First-principles data

compound	space group	theory	remark	electron effective mass [m_e]
Sr3BaS4	Cmmm	r²SCAN	doubtful	0.43
BaAuH3	R3m	GGA-PBEsol	-	0.28